Simulation summary

| formula | symmetry | case | method | remark | result |
|---|---|---|---|---|---|
| a-InGaZnO (In:Ga:Zn = 3:2:1) | - | O atom (of a hydroxyl; neighbours Ga at 2.04 Å (which has 5 O), In at 2.22 Å (6 O), In at 2.41 Å (6 O); H at 0.972 Å; 0.97 Å from the defect) at interstitial H (charge +1; as a hydroxyl; nearest metals Ga at 2.5 Å, In at 2.6 Å, In at 2.8 Å, In at 3.1 Å and In at 3.3 Å) | DFT-r2SCAN | such values missed their lab check; a learned potential made the glass | ¹⁷O NMR quadrupolar coupling parameter C_Q -6.66 MHz; quadrupole asymmetry parameter η 0.53 |
| germanium dangling bond back-bonded to three oxygen atoms near the interface of GeO<sub>2</sub> with Ge(111) | - | in the amorphous GeO<sub>2</sub>, 5.9 Å away from interface 2 | TASK | one site in one model; its depth differs with its charge; the same calculation in HSE06 missed its lab check | +1/0 trap level above the germanium valence band edge 0.09 eV |
| wurtzite aluminum nitride | P6<sub>3</sub>mc, No. 186 | complex formed by aluminum-site calcium and a vacancy on the nitrogen sublattice, total magnetic moment 0 μB for q = +2 and 1 μB for q = +1 | HISS | such values missed their lab check | emission FWHM at 0 K for electron capture in charge state +2 0.58 eV; emission FWHM at 0 K for hole capture in charge state +1 0.56 eV |
| ferroelectric orthorhombic hafnium oxide | - | oxygen self-interstitial, spin-polarized, total moment 0 μB at charge state +2 and 1 μB at charge state +1, not the lowest-energy structure but a metastable one at charge state +1 | HISS | one charge is never the lowest (negative U); this method missed its lab check | transition level ε(+2/+1) measured from the VBM 2.69 eV; transition level ε(+2/+1) measured down from the CBM 4.28 eV |
| amorphous In-Ga oxide (In:Ga = 2:1) | - | Ga atom (bonded to 4 O at 1.82 to 1.94 Å) (the lower in coupling of 2 such), defect-free, quenched sample 5 | r2SCAN with semicore states | such values missed their lab check; a learned potential made the glass | ⁷¹Ga quadrupolar coupling constant C_Q 15.0 MHz |
| cubic indium oxide | - | complex formed by oxygen-site nitrogen and indium-site zinc, charge +1, spin 1/2, on the In site with 6 O at a mean 2.19 Å, about C1 symmetry, nucleus: N with 1 O at 1.37 Å and 2 In at 2.27 to 2.29 Å, part of the defect and with the most spin | PBEsol on HSE06 geometries | - | a<sub>iso</sub>(¹⁴N) 20.3 MHz; dipolar hyperfine coupling T of ¹⁴N (A∥ = A<sub>iso</sub> + 2T) 30.2 MHz; C<sub>Q</sub>(¹⁴N) -5.12 MHz; Voronoi atomic spin population ρ 0.598 electrons |
| additional S atom in a-Ti<sub>42</sub>Si<sub>8</sub>N<sub>50</sub> | - | averaged over cells, excluding ZPE | DFT-r2SCAN | not checked against measurements; the glass itself settled at a site, which makes this unsure; a most stable site has a host atom moved to another place, and a lower one may have been missed; a cell of the glass isn't fully settled; the settled glass's own saddles weren't calculated, which makes the barrier unsure; a site's energy may be too low, if the glass itself settled; for H in metallic glasses such barriers are mostly above the measured ones; a learned potential made the glass | energy barrier to diffusion E<sub>diff</sub> 3.83 eV |
| pentatungsten trisilicide (W<sub>5</sub>Si<sub>3</sub>) | I4/mcm, No. 140 | W<sub>5</sub>Si<sub>3</sub> structure, under uniaxial tensile stress along [100] | DFT-PBEsol | the same calculation in r2SCAN missed its lab check | theoretical tensile strength, taken at the first true-stress peak 25.2 GPa |